First-principles data

r2SCAN run on Mg3Ni2RhIn3 (P-62m) finished: real part of the dielectric function at 633 nm = -4.8, ε2 at 633 nm = 15